Computed values

crystal; space group; case; functional; remark; result
MgZnO2; P-4m2; (100) surface, 4.9 Å film; DFT-r2SCAN; -; specific surface energy 1.37 J/m2
tetragonal LaY3Pd12; P4/mmm; neutral palladium interstitial (Pd_i), 32-atom supercell, elemental reference states; DFT-PBEsol; -; formation enthalpy 1.79 eV
CdHg4S2Se3; I-4m2; (100) surface, 6.4 Å film; DFT (LDA); doubtful: it includes the strain energy of another functional's geometry; specific surface energy 0.44 J/m2
ZnPbTi4N2; P-6m2; Co substituting for Ti (site 2 of 2), 1 in 16; PET-OMat-S (machine-learned potential); doubtful: it includes the strain energy of another functional's geometry; substitution energy E_sub 2.22 eV
hexagonal Mg3Y3Ir2Au; P-62m; (10-10)-oriented surface, 12.7 Å thick layer; DFT-PBEsol; -; vacuum work function 3.04 eV
monoclinic NiNb2S4Se2; C2/m; 2D slab, number of layers: 1; SG4; -; vacuum work function 5.28 eV
CrIr5; P4/mmm; (110) surface, 5.7 Å film; DFT-r2SCAN; -; vacuum work function 5.21 eV
tetragonal RuNi4; I4/m; neutral carbon at an interstitial site (C_i), 30 atoms per supercell; DFT-r2SCAN; doubtful: the average over energy may be far from the value at the Fermi level itself, and can even change the other way; average DOS within approximately ±0.4 eV of the Fermi level 1.390 states/eV per atom